## Fe3CrNb2 (R-3m), copper dopant on a chromium site (CuCr), 1 in 4
PBEsol results
density of states within about 0.4 eV of the Fermi energy: 1.261 states/eV per atom
spin polarisation of the electronic states near the Fermi level: -8.65 %
total magnetic moment per cell: 8.37 μB
maximum local spin moment: 0.966 μB

## Sn2Ge3STe4 (Cm), bismuth dopant on a germanium site (BiGe) (6-fold site), 1 in 9
PET-OMat-S (machine-learned potential) results
substitution energy E_sub: 0.17 eV

## Ga4Ag3PdSrBa (I2_12_12_1)
HSE06 results
atomic volume: 22.7 Å3/atom

## ReTl2Cl6 (Fm-3m)
PBEsol+SOC results
remark: not the ground state
calculated bandgap: 0.45 eV